Crystal & Symmetry & Case & Method & Remark & Specific surface energy [J m⁻²] \\
\hline
hexagonal ScAl$_{3}$C$_{3}$ & P6$_{3}$/mmc, hexagonal & (0001) face & r2SCAN+rVV10 & - & 2.8 \\
Ti6Ru7Be & R-3 & (21-30) surface & r²SCAN & - & 2.9 \\
trigonal LiAgGa$_{2}$O$_{4}$ & P$\bar{3}$m1, trigonal & (01$\bar{1}$1) face & r²SCAN & - & 1.0 \\
Nb2Re & P-3m1 & (11-20) surface & r²SCAN & - & 2.8 \\
rhombohedral Ag$_{3}$AlSb$_{2}$S$_{6}$ & R$\bar{3}$, rhombohedral & (11$\bar{2}$0) face & r2SCAN+rVV10 & perhaps lowered by a distortion & 0.5 \\
cubic MgZn$_{3}$S$_{4}$ & P$\bar{4}$3m, cubic & (100) face & r2SCAN+rVV10 & - & 0.9 \\
orthorhombic Ta$_{7}$WSi$_{16}$ & F222, orthorhombic & (011) face & r²SCAN & - & 2.2 \\
monoclinic Sn$_{2}$B$_{2}$O$_{7}$ & C2/m, monoclinic & (021) face & r²SCAN & - & 0.9 \\
orthorhombic ScGe$_{2}$ & Cmcm, orthorhombic & (131) face & DFT-LDA & - & 1.3 \\
triclinic Mo$_{2}$O$_{5}$F$_{2}$ & P1, triclinic & (01$\bar{3}$) face & r2SCAN+U+rVV10 & may be polar & 0.3 \\
SnGe2 & P-3m1 & (10-11) surface & r²SCAN & - & 0.9 \\
tetragonal Ag$_{2}$CdSi$_{2}$P$_{4}$ & I$\bar{4}$, tetragonal & (110) face & r2SCAN+rVV10 & - & 0.5 \\
K2NH2 & C2 & (201) surface & r2SCAN+rVV10 & - & 0.2 \\
Y3Ni2RhAs3 & Cmcm & (113) surface, no spin & r²SCAN & - & 1.4 \\
tetragonal Sc$_{3}$Rh$_{5}$B$_{2}$ & P4/mbm, tetragonal & (310) face & r²SCAN & - & 2.3 \\
triclinic Na$_{2}$CrGe$_{8}$Te$_{11}$ & P1, triclinic & (1$\bar{1}$3) face & r²SCAN & - & 0.2 \\
cubic Li$_{2}$RuAl & F$\bar{4}$3m, cubic & (210) face & r²SCAN & - & 1.5 \\
ScNiIn & Pmma & (201) surface, no spin & r²SCAN & - & 1.4 \\
orthorhombic MoPt$_{2}$ & Immm, orthorhombic & (001) face & r²SCAN & - & 2.5 \\
MgPdIn & F-43m & (110) surface & r²SCAN & - & 0.9 \\
tetragonal CuAl$_{2}$PN$_{4}$ & I$\bar{4}$, tetragonal & (112) face & r2SCAN+rVV10 & may be polar & 2.8 \\
monoclinic HfSn$_{3}$O$_{8}$ & P2/m, monoclinic & (001) face & r²SCAN & - & 1.5 \\
tetragonal MgAs$_{2}$ & I4$_{1}$22, tetragonal & (110) face & r²SCAN & perhaps lowered by a distortion & 0.9 \\
triclinic NaTl$_{3}$Cr$_{2}$V$_{2}$Cl$_{12}$ & P1, triclinic & (100) face & r²SCAN & - & 0.1 \\